Simulation summary

Within r2SCAN, Ti2VIr(111) surface (space group Ama2, #40) (top layer TiV, then 2 Ir) is found to have a work function of 3.90 eV.
Fe5SiB2(101) surface (space group I4/mcm, #140) (top layer B, then Fe) was studied in r2SCAN, where its work function equals 4.76 eV.